Simulation summary

CuCo₄ [R3̄m, no. 166]; PBEsol+DMFT; long-time d-shell moment in the paramagnet (maximum over sites): 0.711 μ_B; maximum equal-time d-shell moment: 1.587 μ_B; quasiparticle mass renormalisation: 2.071
PtNi₂Co₈ [C2/m, no. 12]; PBEsol+DMFT; long-time d-shell moment in the paramagnet (maximum over sites): 0.998 μ_B; maximum equal-time d-shell moment: 1.686 μ_B; quasiparticle mass renormalisation: 2.595
V₃Ti₄C₃N₄ [R3m, no. 160]; PBEsol+DMFT; long-time d-shell moment in the paramagnet (maximum over sites): 0.607 μ_B; maximum equal-time d-shell moment: 1.852 μ_B
C15 Co₂Ti, Re substituting for Ti (Re_{Ti}), 25% Re; PBEsol+DMFT; long-time d-shell moment in the paramagnet (maximum over sites): 0.290 μ_B; maximum equal-time d-shell moment: 1.623 μ_B
TaNi7As2 [I4/mmm]; PBEsol+DMFT; long-time d-shell moment in the paramagnet (maximum over sites): 0.107 μ_B; maximum equal-time d-shell moment: 1.036 μ_B
RuGdSi [P4/nmm, no. 129], (100) surface, 4.2 Å film; PBEsol+DMFT; long-time d-shell moment in the paramagnet (maximum over sites): 0.132 μ_B; maximum equal-time d-shell moment: 1.451 μ_B; quasiparticle mass renormalisation: 1.086
VHf₂CN₂ [P3m1, no. 156], Ta substituting for Hf (Ta_{Hf}) (next to 6 N), 1 in 8; PBEsol+DMFT (remark: doubtful: the cells may differ in a second way, such as a distortion that only some of them made, so their differences needn't come from the stated change); long-time d-shell moment in the paramagnet (maximum over sites): 0.444 μ_B; maximum equal-time d-shell moment: 1.819 μ_B
MoAlN2 [P3m1]; PBEsol+DMFT; long-time d-shell moment in the paramagnet (maximum over sites): 0.284 μ_B; maximum equal-time d-shell moment: 1.786 μ_B
Al₄CoGd₂Ge₂ [I4/mmm, no. 139], (001) surface, 9.7 Å film; PBEsol+DMFT; long-time d-shell moment in the paramagnet (maximum over sites): 0.072 μ_B; maximum equal-time d-shell moment: 1.311 μ_B; quasiparticle mass renormalisation: 1.038
Co₃Rh [P6₃/mmc, no. 194]; PBEsol+DMFT; long-time d-shell moment in the paramagnet (maximum over sites): 0.717 μ_B; maximum equal-time d-shell moment: 1.628 μ_B
NiCo₂Fe₂ [R3m, no. 160]; PBEsol+DMFT; long-time d-shell moment in the paramagnet (maximum over sites): 1.832 μ_B; maximum equal-time d-shell moment: 2.396 μ_B; quasiparticle mass renormalisation: 3.105
In₂AgMnTe₄ [I4̄2m, no. 121], Ge substituting for In (Ge_{In}), 1 in 8; PBEsol+DMFT; long-time d-shell moment in the paramagnet (maximum over sites): 3.972 μ_B; maximum equal-time d-shell moment: 4.036 μ_B
Co₄Ir [I4/mmm, no. 139]; PBEsol+DMFT; long-time d-shell moment in the paramagnet (maximum over sites): 0.846 μ_B; maximum equal-time d-shell moment: 1.632 μ_B
Cu3Au-type Pt₃Mn; PBEsol+DMFT; long-time d-shell moment in the paramagnet (maximum over sites): 3.960 μ_B; maximum equal-time d-shell moment: 4.066 μ_B
Ni [Fm-3m], Sn substituting for Ni, 1 in 27; PBEsol+DMFT; long-time d-shell moment in the paramagnet (maximum over sites): 0.331 μ_B; maximum equal-time d-shell moment: 1.046 μ_B
HfCo2B2 [I4/mmm], (100) surface, 3.4 Å film; PBEsol+DMFT; long-time d-shell moment in the paramagnet (maximum over sites): 0.241 μ_B; maximum equal-time d-shell moment: 1.449 μ_B; quasiparticle mass renormalisation: 1.244
Mo₂WTa [P4/mmm, no. 123]; PBEsol+DMFT; long-time d-shell moment in the paramagnet (maximum over sites): 0.076 μ_B; maximum equal-time d-shell moment: 1.722 μ_B; quasiparticle mass renormalisation: 1.059
Al₂Cu₃Ti [P6₃/mmc, no. 194]; PBEsol+DMFT; long-time d-shell moment in the paramagnet (maximum over sites): 0.262 μ_B; maximum equal-time d-shell moment: 1.696 μ_B; quasiparticle mass renormalisation: 1.163
NiPd₆Co₂ [Fmmm, no. 69]; PBEsol+DMFT; long-time d-shell moment in the paramagnet (maximum over sites): 1.861 μ_B; maximum equal-time d-shell moment: 1.994 μ_B
VCdO₃ [Pnma, no. 62]; PBEsol+DMFT; long-time d-shell moment in the paramagnet (maximum over sites): 0.997 μ_B; maximum equal-time d-shell moment: 1.584 μ_B
Cu₄Co [R3̄m, no. 166]; PBEsol+DMFT; long-time d-shell moment in the paramagnet (maximum over sites): 0.981 μ_B; maximum equal-time d-shell moment: 1.643 μ_B; quasiparticle mass renormalisation: 2.555
MoFeO₄ [F4̄3m, no. 216], neutral Fe vacancy (V_{Fe}), 24-atom cell; PBEsol+DMFT (remark: doubtful: the run may have ended in a false, metastable or unconverged electronic or spin state); long-time d-shell moment in the paramagnet (maximum over sites): 4.553 μ_B; maximum equal-time d-shell moment: 4.598 μ_B
Nb2Cu, (001) film, about 9 Å thick, with Zr for the outermost Nb; PBEsol+DMFT; long-time d-shell moment in the paramagnet (maximum over sites): 0.150 μ_B; maximum equal-time d-shell moment: 1.783 μ_B; quasiparticle mass renormalisation: 1.065
MoTi₄C₄ [I4/m, no. 87], (001) surface, 4.3 Å film; PBEsol+DMFT; long-time d-shell moment in the paramagnet (maximum over sites): 0.044 μ_B; maximum equal-time d-shell moment: 1.763 μ_B
Al₂CoHf [Cmcm, no. 63], (001) surface, 6.6 Å film; PBEsol+DMFT; long-time d-shell moment in the paramagnet (maximum over sites): 0.132 μ_B; maximum equal-time d-shell moment: 1.413 μ_B; quasiparticle mass renormalisation: 1.117
FeRuSrGe₂ [I4̄m2, no. 119], (100) surface, 8.2 Å film; PBEsol+DMFT; long-time d-shell moment in the paramagnet (maximum over sites): 2.079 μ_B; maximum equal-time d-shell moment: 2.401 μ_B
CoPt3Ni3 [R3m]; PBEsol+DMFT; long-time d-shell moment in the paramagnet (maximum over sites): 1.393 μ_B; maximum equal-time d-shell moment: 1.857 μ_B; quasiparticle mass renormalisation: 2.506
HfMnO4 [P2/c]; PBEsol+DMFT (remark: not the ground state); long-time d-shell moment in the paramagnet (maximum over sites): 2.938 μ_B; maximum equal-time d-shell moment: 3.134 μ_B
Ni₂PdCo₃ [P6̄m2, no. 187]; PBEsol+DMFT; long-time d-shell moment in the paramagnet (maximum over sites): 1.270 μ_B; maximum equal-time d-shell moment: 1.770 μ_B; quasiparticle mass renormalisation: 2.867
Ru₂Ba₃KO₉ [P3̄m1, no. 164], S substituting for O (S_{O}) (5-fold site), 1 in 18; PBEsol+DMFT (remark: not the ground state); long-time d-shell moment in the paramagnet (maximum over sites): 2.022 μ_B; maximum equal-time d-shell moment: 2.450 μ_B
wurtzite ZnTe, Fe substituting for Zn (Fe_{Zn}), 12.5% Fe; PBEsol+DMFT; long-time d-shell moment in the paramagnet (maximum over sites): 3.847 μ_B; maximum equal-time d-shell moment: 3.874 μ_B
Cd₄RhY [F4̄3m, no. 216]; PBEsol+DMFT; long-time d-shell moment in the paramagnet (maximum over sites): 0.024 μ_B; maximum equal-time d-shell moment: 1.117 μ_B; quasiparticle mass renormalisation: 1.053